{"compound": "IrRhZnSn", "space_group": "F-43m", "system": "(110) surface, 6.6 Å film", "method": "DFT (LDA)", "remark": "doubtful: it includes the strain energy of another functional's geometry", "surface energy [J/m²]": 1.68}
{"compound": "HfRuPdGa", "space_group": "I-4m2", "system": "(100) face, 10.5 Å thick film", "method": "DFT-PBEsol", "surface energy [J/m²]": 2.14}
{"compound": "ordered Ga0.2Al0.8P0.4As0.6", "space_group": "R3m", "system": "(11-20) face, 5.9 Å thick film", "method": "PET-OMAD-S (machine-learned potential)", "surface energy [J/m²]": 0.87}
{"compound": "Pt2Ni5", "space_group": "C2/m", "system": "(100) face, 7.9 Å thick film", "method": "DFT-r2SCAN", "surface energy [J/m²]": 2.42}
{"compound": "MgIrRhAl", "space_group": "F-43m", "system": "(110) face, 4.3 Å thick film", "method": "DFT-r2SCAN", "surface energy [J/m²]": 2.09}
{"compound": "Ta2SnO6", "space_group": "C2/m", "system": "(110) surface, 14.1 Å film", "method": "OFR2", "remark": "doubtful: it includes the strain energy of another functional's geometry", "surface energy [J/m²]": 0.57}
{"compound": "Ti2WCu4Al", "space_group": "P2_1/m", "system": "(001) face, 11.3 Å thick film", "method": "DFT-HSE06", "remark": "doubtful: it includes the strain energy of another functional's geometry", "surface energy [J/m²]": 2.21}
{"compound": "Hf3Te", "space_group": "I-4", "system": "(110) face, 7.9 Å thick film", "method": "DFT-HSE06", "remark": "doubtful: it includes the strain energy of another functional's geometry", "surface energy [J/m²]": 1.22}
{"compound": "Cs2MgI4", "space_group": "I4/mmm", "system": "(100) face, 5.8 Å thick film", "method": "MACE-MPA-0 (machine-learned potential)", "surface energy [J/m²]": 0.08}
{"compound": "Hf2CrN3", "space_group": "Immm", "system": "(001) face, 9.2 Å thick film", "method": "DFT-r2SCAN", "surface energy [J/m²]": 2.79}
{"compound": "ordered Mg0.4Cd0.6Se0.4Te0.6", "space_group": "Imm2", "system": "(100) face, 6.7 Å thick film", "method": "SevenNet-0 (machine-learned potential)", "remark": "doubtful: the cells may differ in a second way, such as a distortion that only some of them made, so their differences needn't come from the stated change", "surface energy [J/m²]": 0.27}
{"compound": "In2AlNAs2", "space_group": "P3m1", "system": "(11-20) surface, 5.9 Å film", "method": "r2SCAN+D3(BJ)-ATM", "surface energy [J/m²]": 0.76}
{"compound": "RuAl2", "space_group": "I4/mmm", "system": "(101) face, 5.9 Å thick film", "method": "DFT-r2SCAN", "surface energy [J/m²]": 2.49}
{"compound": "ordered RhZn2Ge0.5Si0.5", "space_group": "P-6m2", "system": "(11-20) face, 10.2 Å thick film", "method": "optB88-vdW", "remark": "doubtful: it includes the strain energy of another functional's geometry", "surface energy [J/m²]": 1.26}
{"compound": "Ca5PdAu4", "space_group": "P4/mmm", "system": "(110) surface, 5.0 Å film", "method": "DFT-HSE06", "remark": "doubtful: it includes the strain energy of another functional's geometry", "surface energy [J/m²]": 0.58}
{"compound": "MgIr2In", "space_group": "Fm-3m", "system": "(110) face, 6.7 Å thick film", "method": "DFT-PBEsol", "surface energy [J/m²]": 1.87}
{"compound": "ThSi2-type uranium disilicide", "system": "(100) face, 3.8 Å thick film", "method": "DFT-HSE06", "remark": "doubtful: it includes the strain energy of another functional's geometry", "surface energy [J/m²]": 1.73}
{"compound": "Zr2TaC2N", "space_group": "P3m1", "system": "(11-20) face, 6.5 Å thick film", "method": "DFT-r2SCAN", "surface energy [J/m²]": 3.09}
{"compound": "CaBi2O4", "space_group": "C2/m", "system": "(001) face, 18.3 Å thick film", "method": "DFT-HSE06", "surface energy [J/m²]": 0.19}
{"compound": "La6RhCo2", "space_group": "P-31m", "system": "(11-20) surface, 7.0 Å film", "method": "HISS", "remark": "doubtful: it includes the strain energy of another functional's geometry", "surface energy [J/m²]": 0.84}
{"compound": "InGaTe3", "space_group": "P2_1/c", "system": "(001) face, 11.0 Å thick film", "method": "DFT-HSE06", "surface energy [J/m²]": 0.25}
{"compound": "CaY4Rh5", "space_group": "P4/mmm", "system": "(110) face, 9.6 Å thick film", "method": "DFT-PBEsol", "surface energy [J/m²]": 1.40}
{"compound": "KF", "space_group": "Pm-3m", "system": "(110) surface, 13.5 Å film", "method": "DFT-r2SCAN", "surface energy [J/m²]": 0.38}
{"compound": "Fe2CoPt", "space_group": "I-4m2", "system": "(100) face, 3.6 Å thick film", "method": "DFT-PBEsol", "surface energy [J/m²]": 2.53}
{"compound": "Co2PtNi4", "space_group": "Imm2", "system": "(100) face, 3.8 Å thick film", "method": "WC", "remark": "doubtful: it includes the strain energy of another functional's geometry", "surface energy [J/m²]": 2.86}
{"compound": "Co3Ga2Ge2", "space_group": "Immm", "system": "(100) surface, 3.9 Å film", "method": "DFT-HSE06", "remark": "doubtful: it includes the strain energy of another functional's geometry", "surface energy [J/m²]": 1.49}
{"compound": "U2W", "space_group": "I4/mmm", "system": "(100) face, 5.1 Å thick film", "method": "DFT-PBEsol", "surface energy [J/m²]": 2.55}
{"compound": "Ba3LaO4", "space_group": "I4/mmm", "system": "(100) face, 8.0 Å thick film", "method": "SevenNet-l3i5 (machine-learned potential)", "surface energy [J/m²]": 0.11}
{"compound": "YPt2Sn", "space_group": "P6_3/mmc", "system": "(10-10) face, 11.7 Å thick film", "method": "HISS", "remark": "doubtful: it includes the strain energy of another functional's geometry", "surface energy [J/m²]": 1.83}
{"compound": "La2Au6Al", "space_group": "P-3m1", "system": "(11-20) face, 12.5 Å thick film", "method": "DFT-HSE06", "remark": "doubtful: it includes the strain energy of another functional's geometry", "surface energy [J/m²]": 0.86}
{"compound": "Pd5AuAl6", "space_group": "P2/m", "system": "(001) face, 19.5 Å thick film", "method": "DFT-HSE06", "remark": "doubtful: it includes the strain energy of another functional's geometry", "surface energy [J/m²]": 1.30}
{"compound": "MoRuGe4", "space_group": "P21/m", "system": "(010) surface, 3.5 Å film", "method": "BEEF-vdW", "remark": "doubtful: it includes the strain energy of another functional's geometry", "surface energy [J/m²]": 1.27}